Computed values

Compound  Symmetry  Theory  Result
TiW3N4  Pm-3m  r2SCAN meta-GGA  Ti–N nearest-neighbor distance 2.15 Å; W–N nearest-neighbor distance 2.15 Å
Ta3Ni4Si4  Immm  r2SCAN meta-GGA  Ni–Si nearest-neighbor distance 2.24 Å; Ta–Si nearest-neighbor distance 2.64 Å
BaIrAgIn2  P4/mmm  r2SCAN meta-GGA  Ir–In nearest-neighbor distance 2.55 Å; Ir–Ag nearest-neighbor distance 2.71 Å; Ba–Ag nearest-neighbor distance 3.60 Å
SrY4Se6  Cmcm  r2SCAN+rVV10  Y–Se nearest-neighbor distance 2.77 Å; Sr–Se nearest-neighbor distance 3.03 Å
Na3CeEr2S6  C2/m  r2SCAN meta-GGA  Er–S nearest-neighbor distance 2.73 Å; Ce–S nearest-neighbor distance 2.84 Å; Na–S nearest-neighbor distance 2.86 Å
Ge3BrCl5  C2/m  r2SCAN+rVV10  Ge–Cl nearest-neighbor distance 2.32 Å; Ge–Br nearest-neighbor distance 2.68 Å
PrSc3(BO3)4  C2/c  r2SCAN meta-GGA  B–O nearest-neighbor distance 1.37 Å; Sc–O nearest-neighbor distance 2.05 Å; Pr–O nearest-neighbor distance 2.45 Å
Rb2Zn3AcF12  R-3m  r2SCAN meta-GGA  Zn–F nearest-neighbor distance 1.93 Å; Ac–F nearest-neighbor distance 2.56 Å; Rb–F nearest-neighbor distance 2.70 Å
Cs2EuMgSb2  P-4m2  r2SCAN+rVV10  Eu–Sb nearest-neighbor distance 3.11 Å; Mg–Sb nearest-neighbor distance 3.11 Å; Cs–Sb nearest-neighbor distance 3.96 Å
Rb3Cl2F  Immm  r2SCAN+rVV10  Rb–F nearest-neighbor distance 2.86 Å; Rb–Cl nearest-neighbor distance 3.18 Å
La2MgGa6  P-3m1  r2SCAN meta-GGA  shortest Ga–Ga bond length 2.66 Å; Mg–Ga nearest-neighbor distance 2.80 Å; La–Ga nearest-neighbor distance 3.26 Å
Mg4In5Bi  Pmmm  r2SCAN meta-GGA  Mg–In nearest-neighbor distance 3.19 Å; shortest Mg–Mg bond length 3.19 Å; shortest Bi–Bi bond length 3.28 Å
Pb4GdSb3O13  R3m  r2SCAN meta-GGA  Sb–O nearest-neighbor distance 1.94 Å; Gd–O nearest-neighbor distance 2.26 Å; Pb–O nearest-neighbor distance 2.28 Å
Na3LiI4  Cmmm  r2SCAN+rVV10  Li–I nearest-neighbor distance 3.07 Å; Na–I nearest-neighbor distance 3.15 Å
CaY3Ru  C2/m  r2SCAN meta-GGA  Y–Ru nearest-neighbor distance 2.76 Å; shortest Ca–Ca bond length 3.45 Å
RbK(NH2)2  Pm  r2SCAN+rVV10  N–H nearest-neighbor distance 1.02 Å; K–N nearest-neighbor distance 2.86 Å; Rb–N nearest-neighbor distance 2.87 Å
CoNi2  Pm  r2SCAN meta-GGA  shortest Co–Co bond length 2.43 Å; Co–Ni nearest-neighbor distance 2.45 Å; shortest Ni–Ni bond length 2.45 Å
Ca2LaScSe4  P2/m  r2SCAN+rVV10  Sc–Se nearest-neighbor distance 2.84 Å; Ca–Se nearest-neighbor distance 2.86 Å; La–Se nearest-neighbor distance 2.97 Å
ScRhZn  Cmcm  r2SCAN meta-GGA  Rh–Zn nearest-neighbor distance 2.59 Å; Sc–Rh nearest-neighbor distance 2.74 Å
AgNiF2  R-3m  r2SCAN+U+rVV10  Ni–F nearest-neighbor distance 1.99 Å; shortest Ag–Ag bond length 2.94 Å
SrCaPdPt  Amm2  r2SCAN meta-GGA  Pd–Pt nearest-neighbor distance 2.75 Å; Ca–Pd nearest-neighbor distance 3.05 Å; Sr–Pt nearest-neighbor distance 3.08 Å
HfBi2  Pnnm  r2SCAN+rVV10  Hf–Bi nearest-neighbor distance 3.03 Å
ThRh3  Pm-3m  r2SCAN meta-GGA  Th–Rh nearest-neighbor distance 2.90 Å
La4RhPtTe2  P2/m  r2SCAN+rVV10  La–Rh nearest-neighbor distance 2.92 Å; La–Pt nearest-neighbor distance 2.98 Å; La–Te nearest-neighbor distance 3.28 Å
SiTeI  C2/m  r2SCAN+rVV10  shortest Si–Si bond length 2.34 Å; Si–I nearest-neighbor distance 2.44 Å; Si–Te nearest-neighbor distance 2.54 Å
LaAuSi3  I4mm  r2SCAN meta-GGA  shortest Si–Si bond length 2.49 Å; Au–Si nearest-neighbor distance 2.51 Å; La–Si nearest-neighbor distance 3.22 Å
ZrSnSe3S  Pmn21  r2SCAN+rVV10  Zr–S nearest-neighbor distance 2.51 Å; Sn–Se nearest-neighbor distance 2.66 Å
MgV2O4  P1  r2SCAN+U  V–O nearest-neighbor distance 1.89 Å; Mg–O nearest-neighbor distance 1.96 Å
Ca3C3I2  Cmcm  r2SCAN meta-GGA  shortest C–C bond length 1.34 Å; Ca–C nearest-neighbor distance 2.56 Å; Ca–I nearest-neighbor distance 3.06 Å
Cu3OF5  P-1  r2SCAN meta-GGA  Cu–O nearest-neighbor distance 1.84 Å; Cu–F nearest-neighbor distance 1.87 Å
SrMg2Sn2  P21/m  r2SCAN meta-GGA  Mg–Sn nearest-neighbor distance 2.75 Å; Sr–Sn nearest-neighbor distance 3.63 Å
C24H18Cu2I2N4O3  C2  r2SCAN+rVV10  Cu–I nearest-neighbor distance 2.61 Å